Computed values

(2×1) Si(001) with H termination everywhere else, band of the Ge-Si stretch of SiH3 bonded to Ge (mixed with the motion of the slab's own bonds; one mode per cell) at the reacting site after the step SiH3Cl(g) → SiH3* + Cl* (at the two atoms of one dimer (bare Ge and bare Ge)), 2.4 nm² cell by rev-vdW-DF2 (remark: not checked against measurements; the product may have lower forms) => infrared band strength per cell for out-of-plane polarisation 0.1 km/mol
β-Si3N4(0001) surface terminated with 6.0 NH2 and 6.0 NH per nm², band of the N-H stretch of hydrogen-bonded NH bonded to two Si (one mode per cell) at the reacting site after the step N-H* + SiH3(NiPr2) → N-SiH3* + HNiPr2, 1.5 nm² cell by PBEsol (remark: not checked against measurements; the product may have lower forms; rough, from few k-points) => IR intensity per cell summed over both in-plane directions 1000 km/mol
α-cristobalite SiO2(101) slab bearing 4.9 single silanols (≡Si-OH) per square nanometer of surface, band of the Si-O stretch of OH bonded to Hf and Si (mixed with the motion of the slab's own bonds; one mode per cell) at the reacting site after the step O-H* + Hf(NEtMe)4 → O-Hf(NEtMe)3* + HNEtMe, 1.6 nm² cell by rev-vdW-DF2 (remark: not checked against measurements; the product may have lower forms) => infrared band strength per cell for out-of-plane polarisation 37 km/mol
hydroxylated monoclinic HfO2(-111), with 2.3 terminal OH and 2.3 bridging OH per nm², band of the Hf-O stretch of OH bonded to two Hf (mixed with the skeletal bend at Hf bonded to three Cl and three O; one mode per cell) at the reacting site before the step O-H* + O-HfCl3* → (O)2HfCl2* + HCl (earlier: HfCl4 binds at O-H and loses Cl as HCl), 1.3 nm² cell by r2SCAN+rVV10 (remark: not checked against measurements; less sure, as it couples to atoms that were held) => infrared band strength per cell for out-of-plane polarisation 4.9 km/mol
hydroxylated α-Al2O3(0001) (15.3 bridging OH/nm²), band of the C-H stretch of CH3 bonded to O (one mode per cell) at the reacting site after the step O-H* + Hf(MeCp)2Me(OMe) → O-Hf(MeCp)2(OMe)* + CH4, 1.4 nm² cell by PBEsol (remark: not checked against measurements; the product may have lower forms; rough, from few k-points) => IR intensity per cell summed over both in-plane directions 35 km/mol